Calculated properties

Calculations on Sr4Te3 [R-3m, No. 166] ([1-100] axis strained by -2.4%, remaining dimensions unchanged) with MACE-MPA-0+D3(BJ) (machine-learned potential) yield a total energy per atom referenced to zero strain of 2.974 meV atom⁻¹ and a uniaxial stress (tension positive) of -1.008 GPa.
With r2SCAN, we obtain for BaGa2B2O7 [Cmcm, No. 63] (ε_biax = -4.5% in the (001) plane, all other strains zero) a total energy per atom referenced to zero strain of 46.72 meV atom⁻¹ and a half-trace of the in-plane stress tensor (compression negative) of -14.26 GPa.
Calculations on Ta4AlW5 [P4/mmm] (+2.4% biaxial strain in the (100) plane) with EAM (force field) yield a total energy per atom referenced to zero strain of 13.96 meV atom⁻¹ and a half-trace of the in-plane stress tensor (compression negative) of 3.263 GPa.
With MACE-MPA-0 (machine-learned potential), we obtain for beta-CuGaO2 (ε_biax = -2.4% in the (010) plane, all other strains zero) a total energy per atom referenced to zero strain of 6.180 meV atom⁻¹ and a half-trace of the in-plane stress tensor (compression negative) of -3.921 GPa.